First-principles data

LAK on r2SCAN geometries gives an O atom (bonded to 3 In and 1 Ga; 2.91 Å from the defect) at an O vacancy (charge +2; the missing O was bonded to 2 In and 2 Zn; nearest metals In at 2.2 Å, In at 2.4 Å, Zn at 2.7 Å, Zn at 2.9 Å and Zn at 3.1 Å) in amorphous InGaZnO₄ quenched at 270 K/ps (remark: such values missed their lab check; a learned potential made the glass) a C_Q (e²qQ/h) of ¹⁷O of -2.80 MHz.